{"compound": "Nb5Se4 (100)/ZnSe (110)", "method": "r2SCAN+rVV10", "remark": "this method failed a lab check: work of separation", "work of separation W_sep [J/m^2]": 0.195}
{"compound": "P21/c LaTaO4(001) on P2/c GdTaO4(001)", "method": "r2SCAN+rVV10", "work of separation W_sep [J/m^2]": 1.28, "shortest interatomic distance across the interface [Å]": 2.09, "interface dipole [eV]": -1.07}
{"compound": "P63/mmc BN(0001) on R-3m NiCl2(0001)", "method": "r2SCAN+rVV10", "work of separation W_sep [J/m^2]": 0.294, "shortest interatomic distance across the interface [Å]": 3.33, "interface dipole [eV]": -0.0252}
{"compound": "Ia-3d Gd3Ga5O12(110) on F-43m SiC(110)", "method": "r2SCAN+rVV10", "work of separation W_sep [J/m^2]": 2.51, "shortest interatomic distance across the interface [Å]": 1.64, "interface dipole [eV]": -2.42}
{"compound": "ThO2 (111)/tetragonal HfO2 (100)", "method": "r2SCAN+rVV10", "work of separation W_sep [J/m^2]": 2.11, "shortest interatomic distance across the interface [Å]": 2.08, "interface dipole [eV]": -0.512}
{"compound": "CdSiAs2 (110)/Si3Ge (210) [diamond structure (310)]", "method": "r2SCAN+rVV10", "work of separation W_sep [J/m^2]": 1.80, "shortest interatomic distance across the interface [Å]": 2.35, "interface dipole [eV]": -0.274}
{"compound": "cubic ZnS (110)/CsICl2 (01-12)", "method": "r2SCAN+rVV10", "work of separation W_sep [J/m^2]": 0.386, "shortest interatomic distance across the interface [Å]": 2.47, "interface dipole [eV]": 0.658}
{"compound": "Ag (110)/ZnGa2O4 (110), lattice match 2", "method": "r2SCAN+rVV10", "remark": "this method failed a lab check: work of separation", "work of separation W_sep [J/m^2]": 1.05}
{"compound": "MnAs (10-10)/GaP (110)", "method": "r2SCAN+rVV10", "remark": "this method failed a lab check: work of separation", "work of separation W_sep [J/m^2]": 1.56}
{"compound": "I41/a BaMoO4(001) on F-43m CdS(110), fit 2", "method": "r2SCAN+rVV10", "work of separation W_sep [J/m^2]": 0.561, "shortest interatomic distance across the interface [Å]": 2.34, "interface dipole [eV]": -0.880}
{"compound": "TiSe2 (0001)/cubic ZnS (110)", "method": "r2SCAN+rVV10", "remark": "this method failed a lab check: work of separation", "work of separation W_sep [J/m^2]": 0.244}
{"compound": "CaF2 (111)/SrY2O4 (100), lattice match 2", "method": "r2SCAN+rVV10", "work of separation W_sep [J/m^2]": 0.707, "shortest interatomic distance across the interface [Å]": 2.26, "interface dipole [eV]": 0.226}
{"compound": "Pd (110)/V3Sb (110)", "method": "r2SCAN+rVV10", "work of separation W_sep [J/m^2]": 5.96, "shortest interatomic distance across the interface [Å]": 2.35, "contact potential [eV]": 0.908}
{"compound": "P42/mnm SnO2(110) on Pmn21 AgCd2GaS4(100)", "method": "r2SCAN+rVV10", "work of separation W_sep [J/m^2]": 1.08, "shortest interatomic distance across the interface [Å]": 1.92, "interface dipole [eV]": 0.233}
{"compound": "HfO2 (010) (Pbca)/InPO4 (011)", "method": "r2SCAN+rVV10", "work of separation W_sep [J/m^2]": 1.77, "shortest interatomic distance across the interface [Å]": 2.00}
{"compound": "AlF3 (10-14)/trigonal SiO2 (01-11)", "method": "r2SCAN+rVV10", "work of separation W_sep [J/m^2]": 1.14, "shortest interatomic distance across the interface [Å]": 1.60, "interface dipole [eV]": 1.61}
{"compound": "KH (100)/Sr2TiO4 (001), lattice match 2", "method": "r2SCAN+rVV10", "work of separation W_sep [J/m^2]": 0.641, "shortest interatomic distance across the interface [Å]": 2.57, "interface dipole [eV]": -0.685}
{"compound": "CaWO4 (101)/hexagonal GaN (10-10)", "method": "r2SCAN+rVV10", "work of separation W_sep [J/m^2]": 0.946, "shortest interatomic distance across the interface [Å]": 1.94, "interface dipole [eV]": -1.48}
{"compound": "KNdTe2 (10-14)/KErTe2 (10-14)", "method": "r2SCAN+rVV10", "work of separation W_sep [J/m^2]": 0.809, "shortest interatomic distance across the interface [Å]": 3.10, "interface dipole [eV]": -0.116}
{"compound": "Fm-3m HfN(100) on Fm-3m CoSi2(111)", "method": "r2SCAN+rVV10", "work of separation W_sep [J/m^2]": 2.71, "shortest interatomic distance across the interface [Å]": 2.11, "contact potential [eV]": -3.03}
{"compound": "GaAs (111)A/Zn3Mo2O9 (001), lattice match 2", "method": "r2SCAN+rVV10", "work of separation W_sep [J/m^2]": 0.702, "shortest interatomic distance across the interface [Å]": 2.02, "interface dipole [eV]": 0.0101}
{"compound": "KCl (100)/PbS (100), lattice match 2", "method": "r2SCAN+rVV10", "work of separation W_sep [J/m^2]": 0.269, "shortest interatomic distance across the interface [Å]": 3.22, "interface dipole [eV]": -0.159}
{"compound": "C2/m CuAl(11-2) on Fm-3m CaO(100)", "method": "r2SCAN+rVV10", "remark": "this method failed a lab check: work of separation", "work of separation W_sep [J/m^2]": 1.11}
{"compound": "SrTe (100)/Ca4Sb2O (001)", "method": "r2SCAN+rVV10", "work of separation W_sep [J/m^2]": 0.985, "shortest interatomic distance across the interface [Å]": 3.11, "interface dipole [eV]": -0.199}
{"compound": "F-43m ScPdSb(100) on P4/nmm LaOBr(001)", "method": "r2SCAN+rVV10", "work of separation W_sep [J/m^2]": 0.342, "shortest interatomic distance across the interface [Å]": 2.77, "interface dipole [eV]": 0.479}
{"compound": "F-43m CdSe(110) on Fm-3m PbS(110), fit 3", "method": "r2SCAN+rVV10", "work of separation W_sep [J/m^2]": 0.845, "shortest interatomic distance across the interface [Å]": 2.55, "interface dipole [eV]": 0.787}
{"compound": "TlInSe2 (100)/SrF2 (111)", "method": "r2SCAN+rVV10", "work of separation W_sep [J/m^2]": 0.250, "shortest interatomic distance across the interface [Å]": 3.26, "interface dipole [eV]": 0.290}
{"compound": "MoSe2 (0001)/InGaO3 (0001)", "method": "r2SCAN+rVV10", "work of separation W_sep [J/m^2]": 0.303, "shortest interatomic distance across the interface [Å]": 3.20, "interface dipole [eV]": -0.185}
{"compound": "R-3m RbLaS2(0001) on I4/mmm BaO2(110)", "method": "r2SCAN+rVV10", "work of separation W_sep [J/m^2]": 0.267, "shortest interatomic distance across the interface [Å]": 2.77, "interface dipole [eV]": -0.177}
{"compound": "C2/c Pd5B2(201) on P41212 TeO2(101)", "method": "r2SCAN+rVV10", "remark": "this method failed a lab check: work of separation", "work of separation W_sep [J/m^2]": 1.33}
{"compound": "LaOBr (001)/hexagonal CuI (10-10)", "method": "r2SCAN+rVV10", "work of separation W_sep [J/m^2]": 0.121, "shortest interatomic distance across the interface [Å]": 3.67, "interface dipole [eV]": 0.368}
{"compound": "LiF (100)/La4Ti3O12 (10-14)", "method": "r2SCAN+rVV10", "work of separation W_sep [J/m^2]": 0.557, "shortest interatomic distance across the interface [Å]": 1.88, "interface dipole [eV]": 0.0868}